First-principles data

a calculation of effective masses (r2SCAN on HSE06's structure, without spin-orbit coupling) predicts that chalcopyrite BeSiAs2 (I-42d) has a m_h* along the lightest direction of 0.35 mₑ, a highest hole effective mass in any crystal direction of 0.36 mₑ, a separation ΔE between the top valence band and the next lower band at the hole band edge of 0.01 eV, a minimum interband spacing to the next-higher band over near-edge electron states of 0.00 eV, a smallest separation ΔE_min to the next band for near-edge hole states of 0.00 eV and an average effective mass of the heavier carrier (r2SCAN) of 0.36 mₑ.